Calculations on interstitial Co (Co_i) in monoclinic HfO2 [#14] (net charge -1 e) with DFT (r2SCAN) (remark: such values missed their lab check, which had only other elements; the frozen core may make Hf's shifts 10 to 20% too large) yield a Hf 4f BE shift vs. the defect-free crystal in the initial-state approximation (single atom 2.6 Å from the defect centre, 3rd highest in value of 3 environments at this distance) of -0.62 eV, an initial-state Hf 4f core-level shift (ΔBE) from pristine bulk for one atom in the shell 2.6 Å from the defect center, ranked 2nd of the shell's 3 site classes by decreasing value of -0.41 eV, an initial-state Hf 4f BE shift vs. pristine bulk (one atom at 2.6 Å from the defect center, highest-valued of 3 distinct environments there) of -0.35 eV, a Hf 4f binding energy shift from the defect-free crystal in the initial-state approximation, for one atom 2.7 Å from the defect centre (lower value of 2 site types at this distance) of -0.57 eV, an initial-state chemical shift of the hafnium 4f binding energy, referenced to the perfect lattice, for the atom with the higher value of 2 distinct kinds lying 2.7 Å from the centre of the defect of -0.50 eV and an initial-state Hf 4f core-level binding energy shift relative to the pristine crystal for an atom 2.9 Å from the defect center of -0.07 eV.

Calculations on Sc on Y's site in rhombohedral YOF [R-3m] with hybrid DFT (HSE06) (remark: a charge may not be stable; the carriers may be the host's own) yield a 0–0 transition energy for hole capture starting from charge state -1 of 6.21 eV, a relaxation energy E_rel (hole capture, initial charge -1) of 1.28 eV, a mean phonon energy ħω for hole capture at q = -1 of 61 meV, a Huang–Rhys factor (lower bound) for hole capture in the -1 charge state of 21.0, a classical energy barrier for hole capture by multiphonon emission at charge -1 of 4.76 eV and an emission peak energy for radiative hole capture in charge state -1 of 4.93 eV.